DFT results

* Y3O4F (R-3m): r2SCAN G 57 GPa, tensile modulus 152 GPa
* double perovskite Ca2LuSbO6: r2SCAN volume 12.8 Å³ per atom